According to DFT-PBE, a (101̄0)-oriented film of NbN (about 8 Å thick) has a mean density of states in a window of roughly ±0.2 eV centred on E_F of 0.470 states/eV per atom. At the DFT-r2SCAN level, the (001) surface of orthorhombic TiNiSi (Pnma) (7.0 Å film) shows a surface energy per unit area of 2.79 J/m2. At the DFT-HSE06 level, a LiBaBi(112̄0) slab (P6̄m2, no. 187) (12.1 Å film) shows a valence band maximum below the vacuum level of 3.17 eV. At the DFT-PBEsol level, Sc₃CuRu₂ (P3̄m1, no. 164) (remark: doubtful: it includes the strain energy of another functional's geometry) shows a mixing energy relative to ScRu and ScCu in the Pm3̄m structure of -59.10 meV per atom. At the rev-vdW-DF2 level, a Sc₂AlN₃(110) slab (I4/mmm, no. 139) (4.4 Å film) shows a calculated min. direct gap of 1.132 eV. According to DFT-PBE, a neutral missing lutetium atom (v_Lu) in NaCl-type LuS (32-atom cell, Lu-rich) has a defect formation energy of 0.16 eV. At the DFT-PBEsol level, the (10-11) surface of Au4Al (R-3m) (10.3 Å film) shows an electron work function of 4.86 eV. At the PBE0 level, MgSnPbBr6 (P312) (remark: doubtful: it includes the strain energy of another functional's geometry) shows a mixing energy relative to MgSn₂Br₆ and MgPb₂Br₆ in the P3̄1m structure of 0.022 meV per atom. According to PBE+rVV10L, a silicon-on-antimony substitution (Si_Sb) in CdSbS₂Br (C2/m, no. 12) (25% Si) has a M_tot per cell of 1 μ_B and a highest spin moment of any atom of 0.240 μ_B. According to DFT-PBE, a (11-20) film of Rh (about 8 Å thick, with Pd for the outermost Rh) has an average nearest-neighbor distance of 2.674 angstrom, a thickness between the outermost atoms of 6.762 angstrom and a minimum distance d_min from a substitution site to any atom in the rest of the slab of 2.688 angstrom. At the DFT-PBE level, a tetragonal SnP(100) slab (9.7 Å film) shows a surface energy per unit area of 0.60 J/m2. According to SevenNet-0 (machine-learned potential), TiSnO₄ (I4̄m2, no. 119) has a mean atomic volume of 13.1 A^3/atom. According to MACE-MPA-0 (machine-learned potential), HfGeSi₄N₈ (Pm, no. 6) has a mean atomic volume of 11.9 A^3/atom. According to rSCAN, a nickel-on-iridium substitution (Ni_Ir) in A15 Mo₃Ir (1 in 8) (remark: doubtful: it includes the strain energy of another functional's geometry) has an energy of substitution of 0.57 eV. At the DFT-PBE level, the (0001) surface of D019 MoRh3 (P63/mmc) (8.7 Å film) shows a surface energy per unit area of 2.35 J/m2. According to DFT-PBEsol, a CoNi₃B₂(110) slab (Fmm2, no. 42) (7.2 Å film) has a mean density of states in a window of roughly ±0.2 eV centred on E_F of 0.888 states/eV per atom, a spin polarisation near the Fermi level of -30.76 % and a highest spin moment of any atom of 0.976 μ_B. At the rSCAN level, neutral titanium on the lead site (Ti_Pb) in Pb₂ZrTiO₆ (P4mm, no. 99) (30-atom cell, from the pure elements) (remark: doubtful: it includes the strain energy of another functional's geometry) shows a defect formation energy of -0.99 eV. According to SevenNet-l3i5 (machine-learned potential), a Na₃LiS₄(112̄0) slab (P6̄m2, no. 187) (8.6 Å film) has a surface energy per unit area of 0.30 J/m2. According to DFT-PBEsol, TaNbN (P31m, no. 157) has a mean density of states in a window of roughly ±0.4 eV centred on E_F of 0.398 states/eV per atom. According to TPSS, neutral bismuth on the selenium site (Bi_Se) in a sheet of Bi₂Te₂Se (35-atom cell, from the pure elements) (remark: doubtful: it includes the strain energy of another functional's geometry) has a defect formation energy of 2.02 eV. At the DFT-PBEsol level, a nitrogen-on-oxygen substitution (N_O) in 2H-AgGaO₂ (25% N) shows a M_tot per cell of 0.980 μ_B and a highest spin moment of any atom of 0.511 μ_B. According to PBE+D3(BJ), a titanium-on-niobium substitution (Ti_Nb) in LuNbSe₄ (P6̄m2, no. 187) (under -1% of biaxial strain in the (0001) plane, 1 in 4) has a cell length a of 3.492 angstrom, a c of 13.02 angstrom, an avg. dopant–NN distance (6 neighbors) of 2.596 angstrom and a ΔV_atom/V_atom of -0.202 %. According to DFT-PBEsol, YSc₂AlN₄ (P2/m, no. 10) has a mean atomic volume of 11.4 A^3/atom. According to DFT-PBE, W substituting for Mo in FeMoAs2 (Pmn21) (12.5% W) has a cell length a of 3.349 angstrom, a cell length b of 5.816 angstrom, a c of 6.342 angstrom, an avg. dopant–NN distance (6 neighbors) of 2.559 angstrom and a ΔV_atom/V_atom of 0.108 %.